According to rev-vdW-DF2//r²SCAN+rVV10, the reaction O-[C5H13O2Si]* + HfCp(NMe2)3 → O-Hf(C5H5)(NMe2)2* + [C5H13O2Si]NMe2 (HfCp(NMe2)3 = (cyclopentadienyl)tris(dimethylamido)hafnium) at a full inhibitor layer of trimethoxy(propyl)silane (bound by Si(nPr)(OMe)3 + H* → SiC5H13O2* + CH4O; 2.8 per nm²), less one molecule per cell, on amorphous SiO2 film surface with an areal OH density of 4.1/nm² (slab cell with a surface area of 1.45 nm²) (remark: not checked against measurements; one patch of a glass that a learned potential made; the slab has a lower form) has an adsorbed-product state energy with respect to the isolated reactants of 1.05 eV. According to HSE06 on r²SCAN geometries, a Zn atom (bonded to 4 O; 2.38 Å from the defect) at interstitial H (charge -1; as a hydroxyl; nearest metals Zn at 2.4 Å, Zn at 2.4 Å, Zn at 2.4 Å, Zn at 2.9 Å and Zn at 3.0 Å) in amorphous InGaZnO4 (remark: such values missed their lab check; a learned potential made the glass; metals trap two of the electrons, and in HSE06 such forms are almost never as stable as charge +1; includes a lasting rearrangement of the glass) has a nuclear quadrupole coupling constant C_Q of ⁶⁷Zn of -26.9 MHz. According to RPBE, the Σ5 (001) twist grain boundary in CsCl-type IrAl (remark: not checked against measurements; a lower structure may exist) has a grain boundary energy per unit area of 1.315 J m-2. At the HSE06 on r²SCAN geometries level, Al on B's site at the intrinsic stacking fault on (111) in cubic B1 N1 (space group F-43m) (in the q = 0 charge state) (remark: not checked against measurements) shows a segregation energy at the site closest to the fault plane (negative = bound) of -0.317 eV. At the CCSD(T)//PBE0-D3(BJ) level, the gas-phase reaction Mo(OMe)6 + NH3 → Mo(NH2)(OMe)5 + MeOH (remark: not checked against measurements) shows a ΔH(298 K) of reaction of 44.8 kJ/mol. According to ωB97X-D3(BJ), the gas-phase reaction SiCl(CH3)3 + Si(NH2)(OSiH3)3 → Si(CH3)3(NHSi(OSiH3)3) + HCl (second reactant: a molecular model of an amino group on oxide; surface modeled: silicon oxynitride) has an entropy of the singlet transition state for step 1 of 2 relative to the separated reactants at 298 K and 1 bar of -232.2 J/(mol K) and a ΔZPE‡ relative to separated reactants (singlet path, step 1 of 2) of 13.9 kJ/mol. According to optB88-vdW//rev-vdW-DF2, the ring fragment cyclo[CCCHCHCHCH] bound to the Si-terminated (111) surface of C54-type TiSi2 (remark: the same calculation in rev-vdW-DF2 missed its lab check) has an E_f (vs. CH4(g), H2(g)) of 6.18 eV. At the ωB97M-V//ωB97X-D3(BJ) level, the gas-phase formation of Ru(SiH3)Cl(CO)3 and HCl from RuCl2(CO)3 and SiH4 by silylation shows an Eckart tunneling correction factor for the highest transition state at 100 °C of 0.92, an Eckart tunneling correction factor for the highest transition state at 200 °C of 0.92, an Eckart tunneling correction factor for the highest transition state at 300 °C of 0.92 and an Eckart tunneling correction factor for the highest transition state at 400 °C of 0.92. According to r2SCAN meta-GGA, cleavage on the (010) plane of monoclinic Hf1 O2 (space group P21/c) (baddeleyite cell, a < b < c, β = 100°, O/O-terminated cleavage through a 0.08 Å interlayer gap) (remark: on a k-mesh that may miss the band edges) has a calculated E_g (rigid opening δ = 1.05 Å) of 3.22 eV, a calculated E_g (rigid opening δ = 1.4 Å) of 2.96 eV, a calculated E_g (rigid opening δ = 1.9 Å) of 2.68 eV, a calculated E_g (rigid opening δ = 2.6 Å) of 2.49 eV and a calculated E_g (rigid opening δ = 3.6 Å) of 2.45 eV. At the transition-state theory on r²SCAN+rVV10 level, the reaction AlEt3 → AlEt2* + Et* (AlEt3 = triethylaluminium) at a full inhibitor layer of (dimethylamino)trimethylsilane (bound by SiMe3(NMe2) → SiC5H14N* + ½ H2; 2.0 per nm²) on bare (110) face of tungsten (at a gas pressure of 10 Pa, in a 1.48 nm² simulation cell) (remark: not checked against measurements; from a constrained structure, not a true saddle; the top may be a constrained point on the way into the layer; with estimated vibrations) shows an activation energy for reaction out of the adsorbed state from the Arrhenius equation at 250 °C of 0.61 eV, a log10 of the first-order pre-exponential factor for reaction of the adsorbed species in s⁻¹ at 250 °C of 12.1, a log10 of the first-order rate constant for reaction of the adsorbed species, in s⁻¹, at 250 °C of 6.2, a log10 of the backward rate constant (s⁻¹) at 250 °C of 0.0 and a log10 of the forward rate per site in s⁻¹ at 250 °C, ignoring the reverse reaction of -1.6. According to B2GP-PLYP-D3(BJ)//ωB97X-D3(BJ), the gas-phase DI process e⁻ + AsH2(SH) → 2e⁻ + AsH2⁺ + SH (remark: not checked against measurements) has a thermochemical onset at 0 K of 11.85 eV. According to DFT (PBEsol), the Σ51 (117)[1-10] symmetric tilt grain boundary in fluorite CoSi2 (remark: not checked against measurements; may include another fault beside the boundary; a lower structure may exist; may depend on the cell's size) has a grain boundary energy per unit area of 1.003 J m-2. According to rev-vdW-DF2, the reaction Ru(cyclo[CCHCHCHCH])* → Ru* + cyclo[CCHCHCHCH]* on Ru(0001) (remark: this method missed its lab check) has an E_TS − E_IS, with the adsorbed reactant as initial state of 0.80 eV. According to DFT (PBEsol), the band of the rock of CH3 bonded to N (the 3rd highest in wavenumber of 3 such; 6 modes per cell) at the reacting site after the step Ge-H* + Hf(NMe2)4 → Ge-Hf(NMe2)3* + HNMe2 on Ge(100)-(2×1)-H phase with all dimers doubly occupied as H–Ge–Ge–H (A_cell = 1.3 nm²) (remark: the product may have lower forms) has a harmonic freq. (intensity-weighted avg.) of 1038 cm⁻¹. According to PBE0-D3(BJ)//ωB97X-D3(BJ), dissociative ionization of gas-phase TaF4(NCO) by electron impact to give TaF3(NCO)⁺ + F + 2e⁻ (remark: not checked against measurements) has a thermochemical onset at 0 K of 12.96 eV. At the HSE06 hybrid DFT level, (N_O + F) near the a-SiO2/a-InGaZnO4 interface (model 2) (3.5 Å from interface 1 on the amorphous InGaZnO4 side) (remark: one site in one model; a metastable level; the glass itself may hold the carrier; a lower electronic state wasn't relaxed; includes a wider rearrangement of the stack; an unsure charge correction; this method missed its lab check) shows an E_t − E_v (+3/+2), a-InGaZnO4 of 2.40 eV and an E_t − E_v (+2/+1), a-InGaZnO4 of 1.92 eV. According to r²SCAN-D4//PBE0-D3(BJ), the gas-phase reaction V(OMe)4 → VH(OMe)3 + HCHO (remark: not checked against measurements; the saddle lies below the separated products) has a H_TS − H_reactants at 298 K, single step of 223.4 kJ/mol. At the ωB97M-V without VV10//ωB97X-D3(BJ) level, gaseous AsClBr (name: bromochloroarsenic) shows a permanent dipole moment of 1.53 D. At the LAK on r²SCAN geometries level, an O atom (bonded to 2 In, 1 Ga and 1 Zn at 1.87 to 2.54 Å) in amorphous In-Ga-Zn oxide (In:Ga:Zn = 2:1:1) (defect-free, quenched sample 3) (remark: such values missed their lab check; a learned potential made the glass) shows a C_Q(¹⁷O) of 3.21 MHz. According to transition-state theory on optB88-vdW//r²SCAN+rVV10, HfCl4 adsorbed on a full inhibitor layer of butanoic acid (bound by nPrCOOH + NH2* → C4H7O2* + NH3; 4.3 per nm²) on amorphous Si3N4 with 4.3 NH2 and 4.3 NH per nm² (1.16 nm² cell, gas at 10 Pa) (remark: not checked against measurements; one patch of a glass that a learned potential made; the slab has a lower form; with estimated vibrations) has a log10 θ_eq of the intact molecule at 250 °C, neglecting reactions of -3.5. According to RPBE-D3//r²SCAN+rVV10, atomic N adsorbed on hydroxylated wurtzite ZnO(10-10), with 3.0 terminal OH, 3.0 bridging OH and 3.0 H2O per nm² (coverage 0.75 per nm², reacted: NO (with O from the surface, on Zn)) (remark: not checked against measurements; other products may be lower) has a reaction energy for chemisorption from the gas, with reaction at the surface (negative = exothermic) of -1.56 eV. According to r²SCAN on HSE06 geometries, N on O's site in cubic Y2O3 (space group Ia-3) (charge +2, spin 1/2, about C1 symmetry, nucleus: Y with 6 O at 2.16 to 2.56 Å, 3.43 Å from the atom with the most spin, mean of 2 alike) (remark: the isotropic part lacks core polarization) has a ⁸⁹Y Fermi contact coupling a_iso of -5.40 MHz and an anisotropic ⁸⁹Y hyperfine parameter b (A∥ = a + 2b) of -0.90 MHz. According to HISS + transition-state theory with r²SCAN prefactors, an O vacancy in amorphous In-Ga-Zn oxide (In:Ga:Zn = 1:1:2) (162-atom sample no. 1) (remark: a learned potential made the glass; not checked against measurements; corrected for the glass's own relaxation) has a diffusion activation energy of the defect (charge state +2, 100–400 °C) of 1.49 eV and a log10 D_0 (cm²/s), q = +2, 100–400 °C of 0.2. At the RPBE level, a single Mo adatom on Co(0001) with Pb in a quarter of its top layer (remark: the added element's arrangement is assumed) shows a d_min(adatom–Co) at the saddle point of the lowest-energy hopping path of 2.11 angstrom, a height above the topmost atom of the clean surface at the saddle point of the lowest-barrier hop of 0.53 angstrom, a Bader charge at the saddle point of the lowest-barrier hop of 0.28 e and an adatom local spin magnetic moment, magnitude, by Hirshfeld analysis at the saddle of the minimum-barrier hop of 1.09 μB. According to r²SCAN + Boltzmann transport with a constant mean free path, orthorhombic Pt1 Si1 Zr1 (space group Pnma) (r²SCAN geometry, b < a < c setting) (remark: not checked against measurements) has an orbital magnetoresistance with the field perpendicular to the current (three-axis average, field × mean free path = 100 T nm) of 4.1 %, an orbital magnetoresistance with the field perpendicular to the current (three-axis average, field × mean free path = 1000 T nm) of 150 %, a longitudinal orbital MR ratio [ρ(B) − ρ(0)]/ρ(0) at Bℓ = 100 T nm, three-axis mean of 1.1 % and a longitudinal orbital MR ratio [ρ(B) − ρ(0)]/ρ(0) at Bℓ = 1000 T nm, three-axis mean of 17 %. According to PBE0-D3(BJ)//ωB97X-D3(BJ), the gas-phase dissociative ionization e⁻ + Si(NMe2)3(OiPr) → Si(NMe2)3 + OiPr⁺ (rearranged) + 2 e⁻ (remark: not checked against measurements) has a thermochemical onset at 0 K of 10.63 eV. According to HSE06 on r²SCAN geometries, Si3Ge (P-4m2) with a substitutional Sb concentration of 7.5×10²⁰/cm³ (2.08% of Si lattice sites) (ordered alloy, periodic array of neutral dopants, site beside 2 Si and 2 Ge, at the undoped r2SCAN lattice, site symmetry mm2, no spin-orbit coupling) (remark: not checked against measurements; another form is close in energy, and other methods may prefer it) has a Fermi level position above the conduction band edge of the undoped host in the rigid-band approximation (RBA) at the same electron count of 0.404 eV and a density of states at E_F with the host bands unperturbed and E_F shifted to give the same electron concentration of 4.1e+21 per eV per cm³. At the ωB97M-V/SMD//B3LYP-D4 level, the intermediate in the aqueous cleavage of the Si-N bond of Si(OH)3-NH2 (a cluster model of silicon nitride) by HF with H3O⁺ (3 further explicit waters, etchant at 1 mol/L, its parts already together, associative path; at this point: adduct) shows a Wiberg bond index of the Si–N bond to the leaving group of 0.44, an intrinsic atomic orbital (IAO) charge on the Si center of 1.91 e, a partial charge on the leaving nitrogen from intrinsic atomic orbital analysis of -0.77 e and a Wiberg bond index (WBI) for the new Si-F bond of 0.49. At the r²SCAN+rVV10 level, the pristine monoclinic ZrO2(-111) slab after adding 0.8 HCl per nm² as adsorbate (A = 1.33 nm² per surface cell) (remark: from a provisional projection) shows an avg. ICOHP (O–Zr back bonds, intact), before modification, surface O binding 1 added H of -6.47 eV and a back-bond strength as mean ICOHP after modification, intact O–Zr bonds of surface O bonded to 1 added H of -3.90 eV. According to RPBE//rev-vdW-DF2, Rh(CH3C(O)CHC(CH2)O)(CO)2 adsorbed on Si-terminated MnP-type RhSi(011) (axes b < a < c) (remark: the same calculation in rev-vdW-DF2 missed its lab check) has a formation energy taking Rh(s), CH4(g), H2O(g) and H2(g) as the reference states of 9.53 eV. According to rev-vdW-DF2, an ordered monolayer of the aminosilane C12H29NSi (O-H* + R-SiMe2(NMe2) → O-SiMe2R* + HNMe2, R = octyl) on OH-covered (0001) face of α-Al2O3 bearing 15.3 bridging OH groups per square nanometre (surface density 3.41 molecules per nm², 2 in each cell) (remark: this kind of calculation missed its lab check) has a film thickness from the topmost atom of the uncoated substrate to the topmost atom of the monolayer, ignoring hydrogen of 11.1 angstrom. At the ωB97M-V//ωB97X-D3(BJ) level, gaseous MnCl2 (name: manganese dichloride) (remark: not checked against measurements) shows an adiabatic IP of 10.76 eV, a vertical electron affinity EA_v of 1.59 eV, an adiabatic electron affinity E_ea of 1.62 eV and a vertical detachment energy (VDE) of the anion of 1.64 eV.